DFT results

| Compound | Space group | System | Method | Result |
|---|---|---|---|---|
| BaZnBO3F | P-6, hexagonal | - | AFQMC | cohesive energy (E_coh) 5.470 eV atom⁻¹ |
| CrCo2 | Fmmm, orthorhombic | - | HSE06 | DOS within ~0.4 eV of EF 0.655 states/eV per atom; maximum zone-centre phonon frequency ω_max of the modelled cell 333.5 cm⁻¹ |
| CsNa2I3 | P-3m1, trigonal | - | PBEsol0 | atomic volume 39 Å^3/atom |
| YNi2Si2 | I4/mmm | +2% biaxial strain in the (110) plane | GGA-PBEsol | wavenumber of the lowest-lying optical phonon at the Brillouin zone centre (negative if imaginary) 130.0 cm⁻¹ |